Al-site Ge (site 4 of 6) in Al₆P₃AsSb₂ (P3m1) (substitution level 1/18) was studied in r2SCAN, where its calculated widest gap near the Fermi level equals 0.279 eV and its calculated gap between filled and empty levels equals 0.000 eV.
Within LAK, HfZrTiPtAu₂Al₃ (Pm) is found to have a density of states within about 0.4 eV of the Fermi level of 0.387 states/eV per atom.
Within r2SCAN, a (001)-cut slab of RuIr₃Co (with a thickness of about 10 Å, orientation given in the ordered crystal's own axes) (remark: doubtful) is found to have a work function of 5.19 eV.
In6SnP4As2Sb (C2) (middle pair) was studied in optB86b-vdW, where its calculated gap between filled and empty levels equals 0.000 eV.